First-principles data

| compound | method | result |
|---|---|---|
| Pt(111) on a LaPt2(111) substrate | r²SCAN+rVV10 | work of separation 4.12 J/m²; shortest distance across 2.59 Å; contact potential 2.45 eV |
| Fm-3m NiSi2(110) on Pmmn Cu3Sn(100) | r²SCAN+rVV10 | work of separation 2.11 J/m²; shortest distance across 2.34 Å; contact potential -0.0277 eV |
| BaS(100) on a MgS(100) substrate | r²SCAN+rVV10 | work of separation 0.431 J/m²; shortest distance across 2.59 Å; interface dipole -0.748 eV |
| MgTe(10-10) on a ferroelectric orthorhombic HfO2(100) substrate | r²SCAN+rVV10 | work of separation 0.732 J/m²; shortest distance across 2.01 Å; interface dipole 0.775 eV |